Computed values

tetragonal Cd₂SeS (P4̄m2), substitutional iron impurity at the cadmium site (Fe_Cd); r2SCAN+rVV10 with HSE06 band edges; transition level above valence band (+1/0) 0.94 eV; transition level below conduction band (+1/0) 0.82 eV
orthorhombic Cd₄TeSe₃ (Pmm2), selenium-on-cadmium antisite defect (Se_Cd), on the 1a site, fractional coordinates 0, 0, 0; r2SCAN+rVV10 with HSE06 band edges; transition level above valence band (+2/+1) 0.03 eV; transition level below conduction band (+2/+1) 1.26 eV; transition level above valence band (+1/0) 0.27 eV; transition level below conduction band (+1/0) 1.02 eV
rhombohedral As₂Te₂Se (R3̄m), selenium vacancy defect (Vac_Se); DD-RSH-CAM (remark: further charges may be stable); transition level above valence band (+2/0) 0.54 eV; transition level below conduction band (+2/0) 0.11 eV
Si-I, copper–carbon complex (Cuᵢ–C_Si); HSE06 (remark: the host may rearrange around C_Si–Cu_i(-1)); transition level above valence band (+1/-1) 0.94 eV; transition level below conduction band (+1/-1) 0.21 eV
triclinic C₁₂H₁₂CdCl₂N₂O₂ (P1̄), carbon vacancy defect (Vac_C), site multiplicity 2, Wyckoff letter i, coordinates 0.41, 0.83, 0.52; HSE06; transition level above valence band (+1/0) 0.14 eV; transition level below conduction band (+1/0) 3.51 eV
ZnBeSe2 (I-42d), Be vacancy; HSE06 (remark: further charges may be stable); transition level above valence band (-1/-2) 1.08 eV; transition level below conduction band (-1/-2) 2.53 eV
tetragonal Mg₃CaSiN₄ (I4₁/a), calcium-on-magnesium antisite defect (Ca_Mg), 16f site at (0.01, 0.38, 0.32); DD-RSH-CAM; transition level above valence band (+1/0) 0.64 eV; transition level below conduction band (+1/0) 3.72 eV; transition level above valence band (0/-1) 4.29 eV; transition level below conduction band (0/-1) 0.07 eV
monoclinic InCuSrS₃ (P2₁/m), interstitial hydrogen atom (Hᵢ); HSE06; transition level above valence band (+1/0) 1.28 eV; transition level below conduction band (+1/0) 0.39 eV; transition level above valence band (0/-1) 1.33 eV; transition level below conduction band (0/-1) 0.33 eV
scheelite VScO₄, substitutional zirconium impurity at the scandium site (Zr_Sc); HSE06 (remark: further charges may be stable); transition level above valence band (+1/0) 2.80 eV; transition level below conduction band (+1/0) 1.17 eV
cubic In₂ZnS₄, substitutional magnesium impurity at the indium site (Mg_In); r2SCAN with HSE06 band edges (remark: further charges may be stable); transition level above valence band (0/-1) 0.39 eV; transition level below conduction band (0/-1) 1.97 eV
orthorhombic AlTbSr₂Se₅ (Cmc2₁), substitutional erbium impurity at the terbium site (Er_Tb); r2SCAN+rVV10 with HSE06 band edges (remark: 4f levels left out); transition level above valence band (+1/0) 0.00 eV; transition level below conduction band (+1/0) 2.46 eV
monoclinic HfO₂, tin–aluminum complex (Sn_Hf–Al_Hf); r²SCAN; transition level above valence band (0/-1) 0.16 eV; transition level above valence band (-1/-3) 3.74 eV
SI2O6 (C2/c), O vacancy, site 8f at 0.22 0.49 0.14; DD-RSH-CAM; transition level above valence band (0/-1) 2.46 eV; transition level below conduction band (0/-1) 1.49 eV; transition level above valence band (-1/-2) 3.13 eV; transition level below conduction band (-1/-2) 0.81 eV
hexagonal HfBaSi₃O₉ (P6̄c2), substitutional nitrogen impurity at the oxygen site (N_O), 6k position, fractional coordinates 0.42, 0.28, 0.25; r2SCAN with HSE06 band edges (remark: further charges may be stable); transition level above valence band (0/-1) 2.57 eV; transition level below conduction band (0/-1) 3.90 eV
monoclinic Rb₂GeS₃ (C2/m), substitutional chlorine impurity at the sulfur site (Cl_S), site multiplicity 4, Wyckoff letter i, coordinates 0.39, 0, 0.59; r2SCAN+rVV10 with HSE06 band edges; transition level above valence band (+1/0) 2.08 eV; transition level below conduction band (+1/0) 1.31 eV; transition level above valence band (0/-1) 2.18 eV; transition level below conduction band (0/-1) 1.21 eV
Ba2TeSe2 (I4/mmm), N on Se's site; r2SCAN+rVV10 with HSE06 band edges; transition level above valence band (0/-1) 0.70 eV; transition level below conduction band (0/-1) 1.27 eV
tetragonal TiPdO₄ (I4₁md), native palladium interstitial (Pdᵢ); r2SCAN with HSE06 band edges (remark: further charges may be stable); transition level above valence band (+4/+3) 1.44 eV; transition level below conduction band (+4/+3) 0.72 eV
orthorhombic ZnSr₂P₂ (Cmc2₁), strontium vacancy defect (Vac_Sr), on the 4a site, fractional coordinates 0, 0.03, 0; HSE06 (remark: further charges may be stable); transition level above valence band (+4/+2) 0.01 eV; transition level below conduction band (+4/+2) 1.53 eV; transition level above valence band (+2/-2) 0.26 eV; transition level below conduction band (+2/-2) 1.29 eV
rhombohedral W₂Zn₂SrBa₃O₁₂ (R3m), substitutional nitrogen impurity at the oxygen site (N_O), site 9b, x/a = 0.17, y/b = 0.83, z/c = 0.08; HSE06; transition level above valence band (+3/+2) 1.15 eV; transition level below conduction band (+3/+2) 3.33 eV
monoclinic AlSr₂GeP (P2₁/m), phosphorus vacancy defect (Vac_P); r2SCAN+rVV10 with HSE06 band edges (remark: further charges may be stable); transition level above valence band (+1/0) 0.67 eV; transition level below conduction band (+1/0) 0.02 eV
corundum-type In₂S₃, substitutional magnesium impurity at the indium site (Mg_In); DD-RSH-CAM; transition level above valence band (+3/+1) 0.71 eV; transition level below conduction band (+3/+1) 0.86 eV; transition level above valence band (+1/-1) 0.93 eV; transition level below conduction band (+1/-1) 0.64 eV
trigonal Li₄P₂S₆ (P3̄m1), substitutional bromine impurity at the sulfur site (Br_S), site multiplicity 6, Wyckoff letter i, coordinates 0.23, 0.77, 0.24; DD-RSH-CAM; transition level above valence band (+1/0) 2.39 eV; transition level below conduction band (+1/0) 2.03 eV; transition level above valence band (0/-1) 2.63 eV; transition level below conduction band (0/-1) 1.80 eV
orthorhombic AuLaBaTeSe₂ (Cmcm), substitutional zirconium impurity at the lanthanum site (Zr_La); r2SCAN+rVV10 with HSE06 band edges (remark: further charges may be stable); transition level above valence band (+1/0) 1.13 eV; transition level below conduction band (+1/0) 0.63 eV
triclinic W₂CuBiO₈ (P1̄), substitutional nitrogen impurity at the oxygen site (N_O), site multiplicity 2, Wyckoff letter i, coordinates 0.46, 0.3, 0.52; r2SCAN with HSE06 band edges (remark: further charges may be stable); transition level above valence band (0/-1) 0.57 eV; transition level below conduction band (0/-1) 1.78 eV